Computed values

Crystal & Symmetry & Case & Theory & Remark & Result & lab value \\
\hline
trigonal CoPtAl & P3m1, trigonal & - & DFT-PBEsol & - & density of states within about 0.2 eV of the Fermi level 0.844 states/eV per atom; mean Fermi velocity 3.203 10⁵ m/s; spin polarisation near the Fermi level -22.63 %; largest spin moment on one atom 0.574 μB & - \\
cubic Tb3Al & Pm-3m, cubic & ε_[111] = +1%, uniaxial & DFT-PBE & - & volume 27 Å³ per atom & - \\
monoclinic ordered W0.5Mo0.5S2 & C2/m, monoclinic & under 3 GPa pressure & PBE+D3(BJ) & - & volume 17 Å³ per atom & - \\
rhombohedral barium titanate & R3m, rhombohedral & - & DFT-PBEsol & - & lowest optical phonon at the zone centre (negative if imaginary) 171.2 cm⁻¹; mean electronic relative permittivity 5.972; long-wavelength refractive index (mean over directions) 2.444; birefringence (extraordinary less ordinary index) -0.099 & BaTiO3 (P4mm): electronic permittivity 5.8 (from n squared), refractive index 2.4 (average); BaTiO3 (tetragonal, P4mm): size of the birefringence 0.072 (single crystal, at 546.1 nm) \\
monoclinic Pb3Hf2SnO9 & Cm, monoclinic & - & DFT-r2SCAN & - & volume 14 Å³ per atom & - \\
PtPd5Si3 & Amm2 & +0.75% uniaxial strain along [001] & SevenNet-0 (machine-learned potential) & - & energy relative to the unstrained cell 0.169 meV/atom; uniaxial stress, positive in tension 0.497 GPa & - \\
tetragonal Ba2NbPbO6 & P4/mmm, tetragonal & - & vdW-DF-C09 & - & volume 15 Å³ per atom & - \\
orthorhombic PbSnCl6 & Pmma, orthorhombic & - & DFT (LDA) & doubtful & density of states within about 0.4 eV of the Fermi level 0.552 states/eV per atom & - \\
trigonal Cd3Zn3S5Se & P3m1, trigonal & ε_[11-20] = +3%, uniaxial & PBEsol+D3 & - & hole mass (harmonic mean over directions) 0.333 m_e & - \\
Cs3TaNb2O9 & Cmmm & - & DFT-PBEsol & - & volume 14 Å³ per atom & - \\
B2NP & Cm & +0.75% biaxial strain in the (001) plane & GFN1-xTB (tight binding) & - & hole mass (harmonic mean over directions) 0.469 m_e; energy relative to the unstrained cell 1.551 meV/atom; mean in-plane stress, positive in tension 3.680 GPa & - \\
tetragonal praseodymium oxychloride (PrOCl) & P4/nmm, tetragonal & - & DFT-PBE & - & density of states within about 0.2 eV of the Fermi level 3.844 states/eV per atom; spin polarisation near the Fermi level 100 %; largest spin moment on one atom 1.951 μB & - \\
monoclinic Cd2ZnTe3 & Cm, monoclinic & ε_[001] = -1%, uniaxial & DFT-PBE & - & electron effective mass 0.06 electron masses & - \\
w-BN & P63mc & - & HSE06@PBE & - & theoretical band gap 6.5 eV & BN (phase not stated): band gap 6.4 eV (300 K, indirect) \\
tetragonal VTaC2 & I41/amd, tetragonal & ε_[100] = +2%, uniaxial & DFT-PBEsol & - & volume 10 Å³ per atom & - \\
rhombohedral ordered Al0.5Ga0.5P & R3m, rhombohedral & - & DFT-PBE & - & volume 21 Å³ per atom & - \\